Be2Zn2TeS3 (Cm, No. 8) by HSE06 -> E_f -0.77 eV per atom
Fe4CoNi3B4 (Amm2) by PET-OMat-S (machine-learned potential) -> E_f -0.26 eV per atom
MgCu2In2S5 (Cc) by r2SCAN -> average electron effective mass 0.14 m_0
Cu2HgGeSe3Te (Cm, No. 8), uniaxial strain ∥ [010]: +2.4% by PBEsol -> DOS near E_F (about ±0.2 eV) 0.081 states/eV per atom, total energy per atom referenced to zero strain 2.490 meV atom⁻¹, uniaxial stress σ (positive in tension) 1.364 GPa
Ruddlesden-Popper Ba4Zr3S10 (I4/mmm, No. 139), uniaxial strain ∥ [110]: +3% by r2SCAN+SOC -> volume per atom 26.9 Å³/atom
Ba2CaTaO6 (C2/m, No. 12), biaxially strained by +0.5% in the (001) plane by PBEsol -> DOS near E_F (about ±0.2 eV) 0.973 states/eV per atom, total energy per atom referenced to zero strain 0.319 meV atom⁻¹, ⟨σ_∥⟩ (tension positive) 0.803 GPa
HfRhPb (Pnma, No. 62), at the lattice parameters of HfRhGe by PBEsol -> DOS near E_F (about ±0.4 eV) 0.462 states/eV per atom, VRH shear modulus G 69.21 GPa, E_VRH 192.7 GPa, Poisson's ratio (Voigt–Reuss–Hill average) 0.392, longitudinal sound speed in the polycrystalline material 4.817 km/s, polycrystalline shear wave velocity 2.029 km/s
Ca3N2 (P63/mmc, No. 194) by HSE06 -> volume per atom 19.1 Å³/atom
Ti2AlN (P63/mmc), +1.6% uniaxial strain along [0001] by LDA -> DOS near E_F (about ±0.2 eV) 0.472 states/eV per atom
MoWPt4 (C2/m, No. 12) by PBEsol -> volume per atom 14.9 Å³/atom
InGaAsSb (P4/mmm) by r2SCAN+rVV10 -> volume per atom 23.4 Å³/atom
CmS2 (Fm-3m, No. 225) by r2SCAN -> theoretical E_g 0.00 eV
Cs2YScSe4 (P-3m1, No. 164) by PBEsol -> θ_D from elastic constants 231.9 K
C4O2Se4 (P21/c, No. 14), biaxially strained by -0.75% in the (010) plane by rVV10 -> total energy per atom referenced to zero strain 0.352 meV atom⁻¹, ⟨σ_∥⟩ (tension positive) -0.411 GPa
BaTl2Se2O8 (R-3m, No. 166) by vdW-DF-cx (remark: doubtful: it includes the strain energy of another functional's geometry) -> E_f -1.09 eV per atom
Mg3Cd2ZnS6 (P3m1, No. 156) by PBEsol -> static relative permittivity 8.1